formula & symmetry & system & method & volume [Å³ per atom] \\
\hline
VRuPtAu & No. 47 & (100) biaxial strain, ε = -3% & PBEsol & 14.0 \\